{"formula": "Sc3In2Al", "sg": "P4/mmm, No. 123", "xc": "DFT-r2SCAN", "lattice parameter along the a axis [Å]": 3.161, "c-axis lattice parameter [Å]": 12.77, "D_calc [g/cm3]": 5.097, "average nearest-neighbor distance [Å]": 3.051, "mean interatomic distance between aluminum and its 12 nearest neighbouring atoms [Å]": 3.037}
{"formula": "fluorite-type PtSn2", "xc": "DFT-r2SCAN", "formation enthalpy [eV/atom]": -0.44}